Calculated properties

crystal & symmetry & functional & computed maximum bandgap in the neighbourhood of the Fermi energy [eV] & computed HOMO-LUMO gap [eV] \\
\hline
MgV$_2$P$_2$O$_{10}$ & C2/m, monoclinic & DFT-r2SCAN & 1.448 & 1.431 \\